Crystal	Space group	System	Functional	Remark	Result
Mo1 W1	Amm2, No. 38	+1.5% [010] uniaxial strain, lateral dimensions fixed	DFT (PBEsol)	-	average DOS within approximately ±0.2 eV of the Fermi level 0.538 states/eV per atom; strain energy E_s 5.272 meV/atom; uniaxial normal stress (compression negative) 7.418 GPa
MoReS2Te2	P-6m2	at 4.5 GPa	PBE+D3(BJ)	-	average DOS within approximately ±0.2 eV of the Fermi level 0.445 states/eV per atom
Ni1 Pd1 Si2	Pmn2_1, No. 31	-	rSCAN	-	average DOS within approximately ±0.2 eV of the Fermi level 0.235 states/eV per atom
rock-salt VH	Fm-3m	-	WC	-	average DOS within approximately ±0.2 eV of the Fermi level 0.792 states/eV per atom; ⟨v_F⟩ 3.034 10⁵ m/s
Ge7 Sn3	Imm2, No. 44	-	DFT (PBEsol)	doubtful	average DOS within approximately ±0.2 eV of the Fermi level 0.047 states/eV per atom
Fe1 N2 V1	P-4m2, No. 115	-	DFT (PBE)	-	average DOS within approximately ±0.2 eV of the Fermi level 0.771 states/eV per atom; ⟨v_F⟩ 2.249 10⁵ m/s; spin polarization near E_F 1.24 %; largest local magnetic moment (spin contribution) 0.289 μB
VSiCSn	P3m1	-	DFT (PBE)	-	average DOS within approximately ±0.2 eV of the Fermi level 0.510 states/eV per atom; ⟨v_F⟩ 2.538 10⁵ m/s; spin polarization near E_F 50.74 %; largest local magnetic moment (spin contribution) 2.354 μB
Hf3 N4 Ti3	R32, No. 155	-	vdW-DF-cx	-	average DOS within approximately ±0.2 eV of the Fermi level 0.409 states/eV per atom
Al1 Mg3	Pm-3m, No. 221	-	DFT (PBEsol)	-	average DOS within approximately ±0.2 eV of the Fermi level 0.403 states/eV per atom; ⟨v_F⟩ 10.24 10⁵ m/s; VRH shear modulus G 25.09 GPa; VRH-averaged elastic modulus E 63.78 GPa; second-order elastic constant C11 74.12 GPa; second-order elastic constant C12 32.59 GPa
epsilon-Ag3Sn	Pmmn	-	PBE+SOC	-	average DOS within approximately ±0.2 eV of the Fermi level 0.279 states/eV per atom
Ge7 Sn1	Pmm2, No. 25	-	GFN1-xTB (tight binding)	-	average DOS within approximately ±0.2 eV of the Fermi level 0.029 states/eV per atom
Mo3 Ni1 Ti2	Cm, No. 8	-	DFT-LDA	-	average DOS within approximately ±0.2 eV of the Fermi level 1.153 states/eV per atom